{"compound": "amorphous In-Zn-O with In:Zn = 1:1", "system": "Zn atom (bonded to 4 O and 1 H; to 4 O without the defect; 1.84 Å from the defect) at interstitial H (charge -1; as H on metal; nearest metals Zn at 1.7 Å, Zn at 1.8 Å, In at 2.2 Å, Zn at 3.3 Å and Zn at 3.3 Å)", "method": "LAK on r²SCAN geometries", "remark": "such values missed their lab check; a learned potential made the glass; usually not the lowest form at this charge; includes a lasting rearrangement of the glass; the sign means little, as η is near 1", "C_Q(⁶⁷Zn) [MHz]": 26.8}
{"compound": "low-density amorphous structure of InGaZnO₄ at 5.24 grams per cubic centimetre", "system": "Zn atom (bonded to 5 O at 1.96 to 2.27 Å), no defects, quench #1", "method": "HSE06 on r²SCAN geometries", "remark": "such values missed their lab check; a learned potential made the glass", "C_Q(⁶⁷Zn) [MHz]": -11.2}
{"compound": "amorphous In-Zn oxide (In:Zn = 1:3)", "system": "Zn atom (bonded to 5 O; to 4 O without the defect; 3.03 Å from the defect) at interstitial H (charge -1; as H on metal; nearest metals Zn at 1.6 Å, Zn at 1.9 Å, In at 2.9 Å, Zn at 3.0 Å and Zn at 3.0 Å)", "method": "HSE06 on r²SCAN geometries", "remark": "such values missed their lab check; a learned potential made the glass; usually not the lowest form at this charge", "C_Q(⁶⁷Zn) [MHz]": -19.0}
{"compound": "amorphous mixed oxide of indium, gallium and zinc in the atomic proportions 1:3:6", "system": "Zn atom (with a share of the trapped electrons; neighbours O at 1.93, 2.05 and 2.06 Å; nearest metal Zn at 2.50 Å; 3.02 Å from the defect) at interstitial H (charge -1; as a hydroxyl; nearest metals Ga at 2.3 Å, Zn at 2.4 Å, Zn at 2.5 Å, Zn at 2.6 Å and Zn at 2.6 Å)", "method": "DFT (r2SCAN)", "remark": "such values missed their lab check; a learned potential made the glass; metals trap two of the electrons, and in HSE06 such forms are almost never as stable as charge +1; includes a lasting rearrangement of the glass", "C_Q(⁶⁷Zn) [MHz]": 13.5, "asymmetry ηQ of the quadrupole coupling tensor": 0.39}
{"compound": "amorphous mixed oxide of indium, gallium and zinc in the atomic proportions 2:1:2", "system": "Zn atom (bonded to 4 O at 1.89 to 1.99 Å), no defects, quench #4", "method": "DFT (r2SCAN)", "remark": "such values missed their lab check; a learned potential made the glass", "C_Q(⁶⁷Zn) [MHz]": 22.0, "asymmetry ηQ of the quadrupole coupling tensor": 0.17}
{"compound": "amorphous Ga-Zn-O with Ga:Zn = 1:2", "system": "Zn atom (bonded to 4 O at 1.94 to 2.02 Å) (the 3rd highest in coupling of 3 such), no defects, quench #2", "method": "LAK on r²SCAN geometries", "remark": "such values missed their lab check; a learned potential made the glass", "C_Q(⁶⁷Zn) [MHz]": -18.8}
{"compound": "amorphous mixed oxide of indium, gallium and zinc in the atomic proportions 5:1:6", "system": "Zn atom (bonded to 5 O; 3.71 Å from the defect) at an O vacancy holding one H (charge -1; as H on metal; the missing O was bonded to 1 In, 1 Ga and 1 Zn; nearest metals In at 1.7 Å, In at 2.0 Å, In at 2.3 Å, Zn at 2.3 Å and Zn at 3.7 Å)", "method": "HSE06 on r²SCAN geometries", "remark": "such values missed their lab check; a learned potential made the glass; the structure isn't a minimum in HSE06; metals trap two of the electrons, and in HSE06 such forms are almost never as stable as charge +1", "C_Q(⁶⁷Zn) [MHz]": -13.8}
{"compound": "amorphous mixed oxide of indium, gallium and zinc in the atomic proportions 1:2:1", "system": "Zn atom (bonded to 4 O; 3.42 Å from the defect) at an O vacancy holding one H (charge +1; as H on metal; the missing O was bonded to 1 In, 1 Ga and 1 Zn; nearest metals Ga at 1.7 Å, Zn at 1.9 Å, In at 2.9 Å, Zn at 3.5 Å and Ga at 3.5 Å)", "method": "DFT (r2SCAN)", "remark": "such values missed their lab check; a learned potential made the glass; includes a lasting rearrangement of the glass", "C_Q(⁶⁷Zn) [MHz]": 18.9, "asymmetry ηQ of the quadrupole coupling tensor": 0.68}
{"compound": "amorphous In-Zn-O with In:Zn = 1:5", "system": "Zn atom (bonded to 4 O; 3.20 Å from the defect) at an O vacancy holding one H (charge +1; as H on metal; the missing O was bonded to 4 Zn; nearest metals Zn at 1.9 Å, Zn at 2.0 Å, Zn at 2.0 Å, Zn at 2.8 Å and Zn at 3.1 Å)", "method": "LAK on r²SCAN geometries", "remark": "such values missed their lab check; a learned potential made the glass", "C_Q(⁶⁷Zn) [MHz]": 17.0}
{"compound": "amorphous mixed oxide of indium, gallium and zinc in the atomic proportions 1:3:2", "system": "Zn atom (bonded to 5 O at 2.05 to 2.14 Å), no defects, quench #3", "method": "LAK on r²SCAN geometries", "remark": "such values missed their lab check; a learned potential made the glass", "C_Q(⁶⁷Zn) [MHz]": 18.4}
{"compound": "amorphous mixed oxide of indium, gallium and zinc in the atomic proportions 3:1:2", "system": "Zn atom (bonded to 4 O at 1.90 to 2.05 Å) (the higher in coupling of 2 such), no defects, quench #4", "method": "HSE06 on r²SCAN geometries", "remark": "such values missed their lab check; a learned potential made the glass", "C_Q(⁶⁷Zn) [MHz]": 25.0}
{"compound": "amorphous mixed oxide of indium, gallium and zinc in the atomic proportions 5:1:3", "system": "Zn atom (bonded to 4 O; to 5 O without the defect; 3.29 Å from the defect) at interstitial H (charge -1; as a hydroxyl; nearest metals Ga at 2.4 Å, Ga at 2.6 Å, Zn at 2.6 Å, In at 2.7 Å and In at 2.8 Å)", "method": "HSE06 on r²SCAN geometries", "remark": "such values missed their lab check; a learned potential made the glass; it may ionize in a larger cell; metals trap two of the electrons, and in HSE06 such forms are almost never as stable as charge +1; includes a lasting rearrangement of the glass", "C_Q(⁶⁷Zn) [MHz]": -16.0}